Computed values

Compound & Case & Theory & d(As–Ge) at the TS (bond formed) [angstrom] & d(H–Ge) at the TS (bond formed) [angstrom] & d(As–H) at the TS (bond cleaved) [angstrom] & Lower bound on the TS imaginary frequency [cm-1] \\
\hline
Si(110) surface with all other surface sites capped by H & reaction AsH3(g) → AsH2* + H* (dissociative adsorption) at two bonded surface atoms (bare Ge and bare Ge), surface supercell of 1.25 nm² & r2SCAN+rVV10 & 2.46 & 2.02 & 1.71 & 839 \\